r2SCAN+rVV10 predicts that a Si atom (in SiH3; bonded to 3 H, and to N of the surface) of the adsorbed product of the step Si2H6 → SiH3* + SiH3* on bare TiN(100) (coverage 0.86 per nm²) (remark: the product may have lower forms) has a minimum bond distance r_min(Si–H) of 1.48 angstrom, a longest Si–H bond length of 1.54 angstrom, a Si(adsorbate)-N(surface) bond distance of 1.72 angstrom and a height above the topmost non-hydrogen atom of the adsorbate-free surface of 1.8 angstrom.
HISS predicts that interstitial H near the interface of HfO2 on Ge(001) (0.2 Å into the amorphous HfO2 from interface 1, the upper (001) face of Ge against HfO2, bonded to 1 O at charge +1, bonded to 1 O at charge -1, Fermi level at the VBM of Ge, against H2 molecules) (remark: one site in one model; includes a wider rearrangement of the stack; the H stays a proton, with its electrons on the stack's own atoms; not checked against measurements) has a formation energy of the defect with charge q = 0 of -0.23 eV and a formation energy of the defect with charge q = -1 of 0.38 eV.
harmonic transition-state theory on RPBE//rev-vdW-DF2 gives the reaction Co(Me-amd)2* + H* → Co(Me-amd)* + HMe-amd* on Co(0001) (HMe-amd: N,N'-dimethylacetamidine, Me-amd: N,N'-dimethylacetamidinate) a log10 of the forward rate constant in s⁻¹ at 200 °C, per site at unit coverages of -0.2, a log10 of the forward rate constant in s⁻¹ at 300 °C, per site at unit coverages of 2.5, a log10 of the forward rate constant in s⁻¹ at 400 °C, per site at unit coverages of 4.4 and a log₁₀(k_−1/s⁻¹), reverse step, per site with θ = 1 for each reacting adsorbate, T = 300 °C of 2.1.
r²SCAN gives vacancy-assisted Si migration in molybdenum carbide Mo2C (Pbcn) (on Mo's site, paired with a vacancy of Mo, axes a < c < b) (remark: not checked against measurements) a solute–vacancy binding enthalpy at 0 K (positive when the pair is bound) of 0.79 eV.
r²SCAN predicts that substitutional W on the Cu sublattice at the (211) twin boundary in θ-CuAl2 (one solute atom per 0.74 nm²) (remark: not checked against measurements; may depend strongly on the coverage) has a free-surface minus interface segregation energy per solute atom (Rice-Wang, negative = embrittling), with the solute at its as-cleaved surface site of 0.14 eV, a ΔW_sep (solute at its as-cleaved surface site) of 0.03 J m-2 and a segregation energy at the free surface without solute redistribution after cleavage, zero at a substitutional site in bulk CuAl2 (negative = segregates) of -0.60 eV.
r2SCAN molecular dynamics predicts that one impact of a neutral 5 eV H atom on H-terminated Si(100)-(2×1) (one H per dimer atom) (incident along the normal, aimed at a point 0.1 Å from the highest Si atom, on a line that passes 0.58 Å from H 1.4 Å above the top and 0.10 Å from Si at the top, slab at 0 K) (remark: not checked against measurements; a longer run might end differently; one trajectory, not a mean) has a substrate broken-bond count (final state) of 0.00.
RPBE//rev-vdW-DF2 gives BH3 adsorbed on Ru(10-15) precovered with 2.4 Me-amd per nm² (1.69 nm² cell, Me-amd: N,N'-dimethylacetamidinate) (remark: the same calculation in rev-vdW-DF2 missed its lab check on clean surfaces; the clean surface's cell may differ in width) a change in adsorption energy relative to the clean surface (positive = weaker binding) of 0.36 eV.
LAK on r2SCAN geometries gives an In atom (bonded to 5 O; to 6 O without the defect; 3.81 Å from the defect) at an O vacancy (charge +2; the missing O was bonded to 1 In and 2 Ga; nearest metals Ga at 2.0 Å, Ga at 2.3 Å, In at 2.5 Å, Ga at 2.9 Å and Ga at 3.1 Å) in indium gallium oxide (amorphous, 1 In per 2 Ga) (remark: such values missed their lab check, which had only other elements; a learned potential made the glass; the sign means little, as η is near 1) an indium-115 quadrupolar coupling C_Q of -267 MHz.